Calculated properties

monoclinic ZrO2 (space group P21/c), Ca on Zr's site next to Cl on O's site, charge 0, spin 1/2, on the O site with 3 Zr at a mean 2.09 Å, about C1 symmetry, nucleus: Cl with 3 O at 2.43 to 2.68 Å, 3 Zr at 2.48 to 2.87 Å and 1 Ca at 2.59 Å, part of the defect, 2.43 Å from the atom with the most spin by DD-PBE0 on HSE06 geometries (remark: this charge is never the stable one; the isotropic part lacks core polarization) → ³⁵Cl isotropic hyperfine coupling constant 54.8 MHz, A_aniso(³⁵Cl) (A∥ = A_iso + 2A_aniso) 28.0 MHz